According to r2SCAN meta-GGA, KInCl3 (space group R3) (+1% biaxial (0001) strain at constant perpendicular cell length) (remark: without LO-TO splitting) has an ω_max(Γ) of 257 cm^-1.
According to r2SCAN meta-GGA, Fr2TlGaCl6 (space group Fm-3m) (remark: without LO-TO splitting) has an ω_max(Γ) of 286 cm^-1.
According to r2SCAN meta-GGA, CdSiN2 (space group I-42d) (at 2 GPa) (remark: without LO-TO splitting) has an ω_max(Γ) of 933 cm^-1.
At the MACE-MPA-0 (machine-learned potential) level, Mg2CdZnO4 (space group P-4m2) (remark: without LO-TO splitting) shows an ω_max(Γ) of 567 cm^-1.